crystal	symmetry	system	method	remark	highest-frequency Γ mode without LO–TO splitting [cm^-1]
Hf-Mn-Ir-Rh compound HfMnIrRh	F-43m, cubic	-	GGA-PBEsol	without LO-TO splitting	207
strontium magnesium lead germanide (SrMg2PbGe)	I4mm, tetragonal	-	PET-MAD-S 1.6 (machine-learned potential)	without LO-TO splitting	267
Pt-Ni compound Pt5Ni3	R-3m, rhombohedral	-	SevenNet-0 (machine-learned potential)	without LO-TO splitting	219
cesium sodium arsenide (CsNa5As2)	Immm, orthorhombic	-	GGA-PBEsol	without LO-TO splitting	236
C26H28N4O2	P21/c	at 0.5 GPa	HSE06+D3(BJ)	doubtful: the cell isn't fully relaxed; without LO-TO splitting	3281
Nb-W-Co compound NbW4Co5	P4/mmm, tetragonal	-	GGA-PBEsol	without LO-TO splitting	232
RbBiSTe	R3m, rhombohedral	-	SevenNet-0 (machine-learned potential)	without LO-TO splitting	185
Sr-Y-Ga compound SrYGa8	C2/m, monoclinic	-	MACE-MPA-0 (machine-learned potential)	doubtful: it relaxed to a cell whose proportions differ from the given one's by over 8%; without LO-TO splitting	225
tantalum ruthenium germanide (TaRuGe)	P-6m2, hexagonal	-	GGA-PBEsol	without LO-TO splitting	278
C14H4Cl6N4	P-1, triclinic	-	PET-MAD-S 1.6+D3(BJ) (machine-learned potential)	without LO-TO splitting	3200
YLuZr6Cu4	I4mm	-	MACE-MPA-0 (machine-learned potential)	without LO-TO splitting	183
silver gold gallium selenide (AgAuGa2Se4)	I-4, tetragonal	-	SevenNet-l3i5 (machine-learned potential)	without LO-TO splitting	203